Compound	Case	Theory	Remark	Result
gaseous IrCp(CO)(py)	name: carbonyl(cyclopentadienyl)(pyridine)iridium	G0W0@ωB97X-D3(BJ)//ωB97X-D3(BJ)	not checked against measurements	ionisation energy of occupied level 7, counted from the highest, degenerate levels grouped 10.2 eV; ionisation energy of occupied level 8, counted from the highest, degenerate levels grouped 11.3 eV; ionisation energy of occupied level 9, counted from the highest, degenerate levels grouped 12.2 eV; ionisation energy of occupied level 10, counted from the highest, degenerate levels grouped 12.9 eV; ionisation energy of occupied level 11, counted from the highest, degenerate levels grouped 13.6 eV; ionisation energy of occupied level 12, counted from the highest, degenerate levels grouped 13.8 eV
gaseous SeMeBr	name: bromo(methyl)selenium	G0W0@ωB97X-D3(BJ)//ωB97X-D3(BJ)	not checked against measurements	ionisation energy of occupied level 7, counted from the highest, degenerate levels grouped 20.4 eV; ionisation energy of occupied level 8, counted from the highest, degenerate levels grouped 23.6 eV; ionisation energy of occupied level 9, counted from the highest, degenerate levels grouped 25.3 eV